DFT results

| compound | system | functional | combined IAO charge of all outer-sphere H2O molecules [e] |
|---|---|---|---|
| [Cu(C2H3O2)2]⁻ anion in water | linear, singlet, ligand bound by 2 carboxyl O; ligand, in any protonation state: acetate | ωB97M-V/SMD//B3LYP-D4 with 12 explicit outer waters | -0.37 |
| aqueous [Cu(C4H4O6)(H2O)3] | octahedral, doublet, ligand bound by 1 alcohol OH and 2 carboxyl O, protonated at alcohol O and coordinated alcohol O; ligand, in any protonation state: L-tartrate | ωB97M-V/SMD//B3LYP-D4 with 12 explicit outer waters | 0.22 |
| aqueous [InF4(H2O)2]⁻ | octahedral, singlet | ωB97M-V/SMD//B3LYP-D4 with 12 explicit outer waters | -0.06 |
| aqueous [MoO3(H3SiO4)2(H2O)]²⁻ | octahedral, singlet, ligand bound by 2 O, protonated at O ×6; ligand, in any protonation state: silicate | ωB97M-V/SMD//B3LYP-D4 with 12 explicit outer waters | -0.14 |
| aqueous [In(HO2)3(H2O)3] | octahedral, singlet, ligand bound by 3 O, protonated at O ×3; ligand, in any protonation state: peroxide | ωB97M-V/SMD//B3LYP-D4 with 12 explicit outer waters | 0.02 |
| aqueous [Ti(C2H7O7P2)(OH)(H2O)3]²⁺ ion | octahedral, singlet, ligand bound by 2 phosphoryl O, protonated at alcohol O and phosphoryl O ×3; ligand, in any protonation state: 1-hydroxyethane-1,1-diphosphonate | ωB97M-V/SMD//B3LYP-D4 with 12 explicit outer waters | 0.97 |
| [In(C5H7NO4)(H2O)3]⁺ in aqueous solution | octahedral, singlet, ligand bound by 1 amine N and 2 carboxyl O; ligand, in any protonation state: L-glutamate | ωB97M-V/SMD//B3LYP-D4 with 12 explicit outer waters | 0.37 |
| aqueous [ZrCl2(H2O)6]²⁺ | dodecahedral, singlet | ωB97M-V/SMD//B3LYP-D4 with 12 explicit outer waters | 0.74 |
| aqueous [Ga(C2H4N4)(OH)(H2O)4]²⁺ ion | octahedral, singlet, ligand bound by 1 ring N, protonated at ring N; ligand, in any protonation state: 3-amino-1,2,4-triazole | ωB97M-V/SMD//B3LYP-D4 with 12 explicit outer waters | 0.58 |
| aqueous [Zn(NH3)(H2O)5]²⁺ ion | octahedral coordination, spin singlet | ωB97M-V/SMD//B3LYP-D4 with 12 explicit outer waters | 0.47 |
| [CeF(OH)(H2O)6]⁺ in aqueous solution | dodecahedral, doublet | ωB97M-V/SMD//B3LYP-D4 with 12 explicit outer waters | 0.21 |
| aqueous [MnF5(H2O)]²⁻ | octahedral, quintet | ωB97M-V/SMD//B3LYP-D4 with 12 explicit outer waters | -0.41 |
| aqueous [Ru(NH2OH)2(H2O)4]²⁺ ion | octahedral, singlet, ligand bound by 2 amine N, protonated at O on N ×2; ligand, in any protonation state: hydroxylamine | ωB97M-V/SMD//B3LYP-D4 with 12 explicit outer waters | 0.40 |
| aqueous [Ru(H2NSO3)(H2O)5]²⁺ ion | octahedral, doublet, ligand bound by 1 amide N; ligand, in any protonation state: sulfamate | ωB97M-V/SMD//B3LYP-D4 with 12 explicit outer waters | 0.77 |
| aqueous [Al(H3SiO4)(H2O)5]²⁺ ion | octahedral, singlet, ligand bound by 1 O, protonated at O ×3; ligand, in any protonation state: silicate | ωB97M-V/SMD//B3LYP-D4 with 12 explicit outer waters | 0.77 |
| [Fe(C6H5O7)(H2O)3]⁻ anion in water | octahedral, quintet, ligand bound by 1 alcohol OH and 2 carboxyl O, protonated at coordinated alcohol O; ligand, in any protonation state: citrate | ωB97M-V/SMD//B3LYP-D4 with 12 explicit outer waters | -0.23 |